Simulation summary

Al2Cr2C3 (aluminum chromium carbide) in C2/m, #12 was studied in DFT (r2SCAN), where its DOS within ~0.2 eV of E_F equals 0.486 states/eV per atom.

Within r2SCAN+D3(BJ), ordered TiS0.8Se1.2 in C2/m, #12 is found to have an E_f of -1.4 eV atom⁻¹.

V3Fe intermetallic in Pm-3n, #223 was studied in AM05, where its mean atomic volume equals 12 A^3/atom.

Sc4C3 (scandium carbide) in I-43d, #220 (under biaxial strain of +1% in the (001) plane) was studied in PET-OMat-S+D3(BJ) (machine-learned potential), where its total energy per atom referenced to zero strain equals 1.481 meV/atom and its average in-plane stress (tensile positive) equals 1.572 GPa.

TiCuAl2 in P4/mmm (on the lattice of TiPtAl2) was studied in DFT (r2SCAN), where its θ_D from elastic constants equals 512.6 K.

Within DFT-PBEsol, LaMn2GeSi in I4mm, #107 (↑↓↑↓ spin stacking of (100) planes) is found to have a crystal density of 6.673 g cm⁻³ and an average nearest-neighbor distance of 2.555 Å.

BaPb2 in P6/mmm was studied in RPA@r2SCAN, where its E_f equals -0.4 eV atom⁻¹.

Within PET-OMat-S (machine-learned potential), Hf5Ni4Ge (hafnium nickel germanide) in P4/mmm, #123 is found to have a Voigt–Reuss–Hill shear modulus of 19.41 GPa, an E_Hill of 55.55 GPa, a C11 of 170.4 GPa, a C12 of 115.2 GPa, a C13 of 116.8 GPa and a C33 of 174.4 GPa.

Mn3Pt5 in P2/m (+1% biaxial strain in the (001) plane) was studied in PET-OMat-S (machine-learned potential), where its mean atomic volume equals 15 A^3/atom.

Within hybrid DFT (HSE06), Ti4CoCu8Al3 in P4/mmm (remark: doubtful: the cell isn't fully relaxed) is found to have a mean atomic volume of 14 A^3/atom.

Ba2ScBiN6 (barium scandium bismuth nitride) in P4/mmm, #123 was studied in r2SCAN+SOC, where its calculated E_gap equals 0.0 eV.

Rb2NaAuH6 in I4/mmm was studied in DFT (r2SCAN), where its E_f equals -0.2 eV atom⁻¹.

Within DFT (r2SCAN), arsenic telluride (As2Te3) in R-3c, #167 (using the Sb2Te3 cell parameters) is found to have an average nearest-neighbor distance of 2.731 Å and an average nearest-neighbor distance at the 6-coordinate As site of 3.020 Å.

Within DFT-PBEsol, Ru2Co2Ni intermetallic in I4mm, #107 is found to have a DOS within ~0.2 eV of E_F of 1.445 states/eV per atom, a DOS spin polarization near E_F of -0.50 %, a Voigt–Reuss–Hill shear modulus of 151.9 GPa, an E_Hill of 379.8 GPa, a C11 of 457.7 GPa and a C12 of 105.6 GPa.

VRu7 intermetallic in Fm-3m, #225 was studied in DFT-PBEsol, where its Voigt–Reuss–Hill shear modulus equals 178.2 GPa, its E_Hill equals 452.0 GPa, its C11 equals 475.9 GPa, its C12 equals 249.4 GPa, its C44 equals 241.5 GPa and its Poisson's ratio (Hill) equals 0.268.

Ba3Mg2Cu2As4 (barium magnesium copper arsenide) in P-3m1, #164 (uniaxially strained by +2% along [11-20], zero transverse strain) was studied in hybrid DFT (HSE06), where its average nearest-neighbor distance equals 2.819 Å, its min. Mg–1NN distance equals 2.688 Å and its longest Mg–neighbour distance in the first coordination sphere equals 2.712 Å.

Within DFT (r2SCAN), ZrMnNi6 intermetallic in P4/mmm, #123 is found to have a DOS within ~0.2 eV of E_F of 0.691 states/eV per atom, a DOS spin polarization near E_F of -48.08 %, a Voigt–Reuss–Hill shear modulus of 87.93 GPa, an E_Hill of 226.9 GPa, a C11 of 311.6 GPa and a C12 of 89.28 GPa.

When Zn3Sb2 (phase not stated) is measured, the formation enthalpy is -30.5 kJ/mol (298 K). Within DFT (r2SCAN), Zn3Sb2 in P-3m1 is found to have an E_f of 0.0 eV atom⁻¹.

Within DFT-PBEsol, BaZnCdGa2 intermetallic in Imm2, #44 is found to have a bulk modulus B_0 of 51 GPa.

Ti2Pt3S4Se6 in P3m1, #156 was studied in rev-vdW-DF2, where its crystal density equals 6.927 g cm⁻³, its average nearest-neighbor distance equals 2.488 Å, its lattice constant a equals 3.629 Å, its unit-cell parameter c equals 26.97 Å and its average nearest-neighbor distance at the 6-coordinate Ti site equals 2.505 Å.

Sc2MnRu3 intermetallic in P-3m1, #164 was studied in mBEEF, where its magnetic moment equals 0.5 Bohr magnetons per atom.

Ni3GeS2 in P63/mmc, #194 was studied in rev-vdW-DF2, where its E_f equals -0.2 eV atom⁻¹.

paramontroseite vanadium dioxide (ε_[001] = -1%, uniaxial) was studied in DFT (LDA), where its magnetic moment equals 0.3 Bohr magnetons per atom.

Within HSE03, Cu8In3Sn intermetallic in R3m, #160 is found to have a calculated E_gap of 0.0 eV.